First-principles data

the reaction MoO2Cl2* + SiH3* → MoO2Cl* + SiH3Cl* on Mo/Si-terminated tetragonal MoSi2(110) | RPBE//rev-vdW-DF2 (remark: this method puts whole depositions too far uphill) | reaction energy (each species adsorbed separately): 0.10 eV
electron-impact production of F⁺ from gaseous NbF with neutral Nb and 2 free electrons in the final state | CCSD(T)//ωB97X-D3(BJ) (remark: not checked against measurements) | thermochemical threshold energy at 0 K: 23.23 eV
amorphous In-Ga-Zn oxide (In:Ga:Zn = 4:2:3), Zn atom (bonded to 4 O; 2.67 Å from the defect) at an O vacancy (charge 0; the missing O was bonded to 2 In and 1 Ga; nearest metals Ga at 1.4 Å, In at 1.8 Å, In at 2.3 Å, Zn at 2.7 Å and Zn at 3.4 Å) | DFT-r2SCAN (remark: not checked against measurements; a learned potential made the glass; with the core hole its sign may differ) | initial-state Zn 1s binding-energy shift (relative to its element's mean in the defect-free film): -0.19 eV | initial-state Zn 1s binding-energy shift (relative to the same atom without the defect): 0.10 eV
beta-silicon nitride, O(i), charge -1, spin 1/2, about Cs symmetry, nucleus: Si with 4 N at 1.74 Å, 3.06 Å from the atom with the most spin | r2SCAN on HSE06 geometries (remark: this charge is never the stable one; the isotropic part lacks core polarization) | isotropic ²⁹Si hyperfine coupling a: -0.97 MHz | axial ²⁹Si hyperfine coupling b (A∥ = a + 2b): -0.54 MHz
W(110)/a-HfO2/W(110) (+6.2 O/nm²), O atom (bonded to 3 Hf at 2.02 to 2.07 Å; 4.0 Å into the amorphous HfO2 from the electrode's outer plane) in a stack | LAK ΔSCF on r2SCAN geometries (remark: atoms' shifts narrowly missed their lab check; one small model of the interface; the stack has a lower, rebuilt form; the oxide's binding energies are probably too high) | core-level O 1s binding energy (from the Fermi level, calibrated to one measured line): 531.27 eV
4H-SiC in P63mc, Al on Si's site next to interstitial C, 4H polytype, charge 0, spin 1/2, on the quasi-cubic site of Si, about Cs symmetry, nucleus: C with 4 Si at 1.86 to 1.90 Å, 3.02 Å from the atom with the most spin, mean of 2 alike | PBEsol on HSE06 geometries | isotropic ¹³C hyperfine coupling a: 8.53 MHz | axial ¹³C hyperfine coupling b (A∥ = a + 2b): 1.90 MHz | net spin on the atom (in its Voronoi cell): 0.018 electrons
amorphous SiO2 at a free-OH density of 1.4 nm⁻², ligand transfer O* + SF4 → O-SF3* + F*, which hands F to a top Si atom (originally bonded to 4 O), surface area of 1.45 nm² per cell | rev-vdW-DF2//r2SCAN+rVV10 (remark: not checked against measurements; one patch of a glass that a learned potential made; other bonds change too; the site is in a strained three-membered ring; the surface is metastable, as it has a lower form) | reverse barrier: 1.66 eV
SiI2OC(CH3)(CHC(CH3)(O)) on the Ni/Si-terminated NiSi(111) surface | RPBE//rev-vdW-DF2 (remark: the same calculation in rev-vdW-DF2 missed its lab check; some starts fell apart, so it may be short-lived) | formation energy (against CH4(g), H2O(g), SiH4(g), HI(g) and H2(g)): 3.86 eV